* FeO (P6$_{3}$/mmc): r2SCAN magnetic moment 2.0 μB/atom
* Ca4Sn2S3O5 (Pm), +1% biaxial strain in the (001) plane: PBEsol electron effective mass 0.31 m_e
* trigonal Ge$_{2}$Bi$_{2}$Te$_{5}$, -2.4% biaxial strain in the (0001) plane, other dimensions held: rev-vdW-DF2 (remark: doubtful: the gap is so narrow that the bands may be inverted) electron effective mass 0.12 m_e
* C$_{8}$H$_{6}$Se$_{2}$ (P2$_{1}$/c): PBE0 computed smallest direct gap 3.931 eV
* ordered TiSi$_{0.5}$Ge$_{0.5}$ (Pmc2$_{1}$): PBEsol formation energy -0.7 eV/atom
* Ni$_{5}$GeSi (P4/mmm), +2% biaxial strain in the (110) plane: vdW-DF2 density of states within about 0.2 eV of the Fermi level 0.261 states/eV per atom
* Nb$_{4}$CrFeB$_{4}$ (P4/m): HSE06 (remark: doubtful: it includes the strain energy of another functional's geometry) formation energy -0.6 eV/atom
* Mo$_{2}$ZnN (P6$_{3}$/mmc): r2SCAN density of states within about 0.2 eV of the Fermi level 0.357 states/eV per atom, shear modulus (Hill average) 91.01 GPa, Young's modulus (Hill average) 241.8 GPa, elastic constant C11 337.0 GPa, elastic constant C12 234.0 GPa, elastic constant C13 142.1 GPa
* HgCu$_{5}$ (Amm2): PBEsol+D3(BJ) (remark: doubtful: it includes the strain energy of another functional's geometry) formation energy 0.1 eV/atom
* CaLaPd2As2 (P-3m1), -0.75% biaxial strain in the (0001) plane: r2SCAN strain normal to the (0001) plane 0.543 %
* SnZn2SeS2 (C2/m), on the lattice of SnNi2SeS2: AM05 density of states within about 0.4 eV of the Fermi level 0.176 states/eV per atom
* Rb$_{2}$NbBr$_{2}$I$_{4}$ (C2/m), +1% uniaxial strain along [100]: vdW-DF-cx volume 37 Å³/atom
* Cu$_{7}$Al (Fm$\bar{3}$m): r2SCAN density 8.317 g/cm³, mean distance to the nearest neighbour 2.554 Å, lattice constant a 7.223 Å, mean distance from the Cu site to its 12 nearest neighbours 2.554 Å
* YCoZn$_{4}$ (F$\bar{4}$3m), at 2.5 GPa: PBEsol volume 15 Å³/atom
* LaZrN$_{2}$ (R$\bar{3}$m): SCAN (remark: doubtful: it includes the strain energy of another functional's geometry) formation energy -1.8 eV/atom
* Ir2Ga5 (C2/c), -3% uniaxial strain along [010]: HSE03 volume 16 Å³/atom
* Ni3Sn-type Ti$_{3}$In, -0.5% biaxial strain in the (0001) plane: PET-OMat-S (machine-learned potential) volume 18 Å³/atom
* Ba2LaCoO6 (Fm-3m), +2% biaxial strain in the (001) plane: HSE06 magnetic moment 0.2 μB/atom
* CHI$_{3}$ (P6$_{3}$), at 3 GPa: r²SCAN+D3(BJ) computed band gap 1.9 eV
* CH$_{3}$SnNO (Pnma): rVV10 electron effective mass 1.25 m_e
* MgY (Pm$\bar{3}$m), on the lattice of MgLa: PBEsol (remark: doubtful) Poisson's ratio (Hill average) 0.231
* Ga4N2PSb (R3m): r²SCAN+rVV10 volume 17 Å³/atom
* Ba$_{2}$PdTe (R$\bar{3}$m): optB86b-vdW volume 38 Å³/atom
* Zn2Ge2Sb3P (C2): r2SCAN volume 26 Å³/atom
* Nb$_{4}$Mn$_{4}$Ni$_{4}$GaSi$_{3}$ (P$\bar{4}$3m): r2SCAN (remark: doubtful; without LO-TO splitting) highest zone-center phonon 330 cm-1
* NbW2Mo4 (C2/m), -0.8% uniaxial strain along [001]: PBEsol density of states within about 0.2 eV of the Fermi level 0.489 states/eV per atom, uniaxial stress, positive in tension -2.554 GPa
* ordered Al$_{0.5}$Ga$_{0.5}$S (Cm): rVV10 hole mass (harmonic mean over directions) 0.464 m_e, shear modulus (Hill average) 19.64 GPa, Young's modulus (Hill average) 49.62 GPa, Poisson's ratio (Hill average) 0.263
* ZnFe$_{2}$CrO$_{6}$ (R3): PBEsol formation energy -1.5 eV/atom
* Rb$_{4}$WO$_{5}$ (I4), on the lattice of Cs4WO5: AM05 electron effective mass 0.59 m_e
* Cs2NaAgF6 (Fm-3m): LDA (remark: doubtful: the average over energy may be far from the value at the Fermi level itself, and can even change the other way) density of states within about 0.2 eV of the Fermi level 0.901 states/eV per atom
* Ti5Mo4 (P-3m1), -1.2% biaxial strain in the (10-10) plane: HSE03 volume 16 Å³/atom
* Ru$_{2}$Co$_{3}$Pd$_{2}$ (C2/m): MACE-MPA-0 (machine-learned potential) shear modulus (Hill average) 103.4 GPa, Young's modulus (Hill average) 263.9 GPa, Poisson's ratio (Hill average) 0.276, longitudinal speed of sound in a polycrystal 5.605 km/s, transverse speed of sound in a polycrystal 3.120 km/s, elastic Debye temperature 437.6 K